Task: estimate the HSE03 result for a (100) slab of calcium palladium nitride (Ca4Pd2N) (I4/mmm, no. 139) (film 11.7 angstroms in thickness) (remark: doubtful: it includes the strain energy of another functional's geometry).
Answer: E_surf 0.62 J/m^2

Q: What does SevenNet-0 (machine-learned potential) give for Ag2Ge4As3P3 (P1)?
A: The mean atomic volume is 22.8 Å³ per atom.

Task: estimate the DFT-PBEsol result for B2Al3In3Sb4As4 (C2, no. 5).
Answer: formation energy referenced to the Cmm2 phases of BAl3Sb2As2 and BIn3Sb2As2 11.51 meV atom⁻¹

Q: What does BEEF-vdW give for a (101) slab of Co5GeSi4 (P4/m, no. 83) (film 9.7 angstroms in thickness)?
A: The DOS near EF (about ±0.2 eV) is 0.727 states/eV per atom.

Q: What does DFT-HSE06 give for neutral H in an interstitial position (H_i) in Ba-Rh-Zn compound BaRh2Zn (R3m, no. 160) (simulation box of 32 atoms)?
A: The DOS near EF (about ±0.4 eV) is 0.415 states/eV per atom.

Task: estimate the DFT-HSE06 result for a Ni-for-Si substitution (Ni_Si) in pyrite-type SiN2 (1 out of 16).
Answer: calculated largest energy gap near the Fermi level 3.667 eV and calculated occupied-unoccupied gap 3.072 eV

Q: What does DFT-HSE06 give for a neutral Co vacancy (V_Co) in hafnium cobalt germanide (HfCoGe) (P4/nmm, no. 129) (simulation box of 24 atoms)?
A: The DOS near EF (about ±0.4 eV) is 0.389 states/eV per atom.

Q: What does HSEsol+SOC give for a (0001) slab of Ta-Sn compound TaSn2 (P6422, no. 181) (film 12.3 angstroms in thickness)?
A: The vacuum work function is 4.34 eV.